Calculated properties

1. Sc3SiSe [P21/m], (001) surface, 15.1 Å film: DFT (LDA) D(E) averaged from about 0.2 eV below to about 0.2 eV above EF 0.835 states/eV per atom
2. HfZrAsP [P-6m2]: DFT-PBEsol D(E) averaged from about 0.2 eV below to about 0.2 eV above EF 0.244 states/eV per atom, shear modulus (VRH average) 84.30 GPa, E_Hill 211.3 GPa, stiffness matrix element C11 214.3 GPa, stiffness matrix element C12 95.84 GPa, stiffness matrix element C13 105.3 GPa
3. CaMgY2 [P4/mmm]: r2SCAN+SOC D(E) averaged from about 0.2 eV below to about 0.2 eV above EF 1.019 states/eV per atom, Fermi-surface average of vF 1.973 10⁵ m/s
4. vanadium(II) sulfide (VS) [P-6m2], (11-20) surface, 7.8 Å film: DFT (LDA) D(E) averaged from about 0.2 eV below to about 0.2 eV above EF 0.701 states/eV per atom, spin polarization near the Fermi level 14.31 %, largest local magnetic moment (spin contribution) 1.987 μ_B
5. Ir3Sn4, (10-11) slab, about 7 Å thick, with Pb for the outermost Sn: DFT-r2SCAN (remark: doubtful) D(E) averaged from about 0.2 eV below to about 0.2 eV above EF 0.504 states/eV per atom
6. Nb4Mo [I4/m]: optB88-vdW D(E) averaged from about 0.2 eV below to about 0.2 eV above EF 1.136 states/eV per atom
7. Ti8In [I4/mmm]: vdW-DF-C09 D(E) averaged from about 0.2 eV below to about 0.2 eV above EF 1.226 states/eV per atom
8. Sc6IrAg5 [Cmmm], (010) surface, 14.3 Å film: MVS D(E) averaged from about 0.2 eV below to about 0.2 eV above EF 0.783 states/eV per atom
9. Ag8Al [I4/mmm], (100) surface, 8.5 Å film: r2SCAN+D4 D(E) averaged from about 0.2 eV below to about 0.2 eV above EF 0.305 states/eV per atom
10. BaUTe4 [C2/m], (110) surface, 11.1 Å film: PBEsol+D3(BJ)-ATM D(E) averaged from about 0.2 eV below to about 0.2 eV above EF 1.130 states/eV per atom, spin polarization near the Fermi level 99.97 %, largest local magnetic moment (spin contribution) 2.088 μ_B
11. Au2AgZn, (110) slab, about 10 Å thick: DFT-PBEsol (remark: doubtful) D(E) averaged from about 0.2 eV below to about 0.2 eV above EF 0.236 states/eV per atom
12. LaNi4In6 [I-42m], (001) surface, 9.5 Å film: DFT-HSE06 D(E) averaged from about 0.2 eV below to about 0.2 eV above EF 0.552 states/eV per atom
13. SiSn [I213]: DFT-HSE06 D(E) averaged from about 0.2 eV below to about 0.2 eV above EF 0.282 states/eV per atom
14. Sc3PtZn3Si2 [P-62m]: GAM D(E) averaged from about 0.2 eV below to about 0.2 eV above EF 0.389 states/eV per atom
15. Mn2FeCo [I4/mmm]: DFT-HSE06 D(E) averaged from about 0.2 eV below to about 0.2 eV above EF 0.407 states/eV per atom, spin polarization near the Fermi level -51.26 %, largest local magnetic moment (spin contribution) 3.559 μ_B
16. ZrNiBi [F-43m], (110) surface, 11.0 Å film: r2SCAN+rVV10 D(E) averaged from about 0.2 eV below to about 0.2 eV above EF 0.472 states/eV per atom